ensemble Monte Carlo (on r²SCAN's valleys corrected by HSE06) run on Ga3AlP4 (#215) finished: drift velocity of electrons at 100 kV/cm and 600 K = 0.54 10⁷ cm/s
r2SCAN run on Sc6InS3 (#11) finished: calculated band gap = 0.00 eV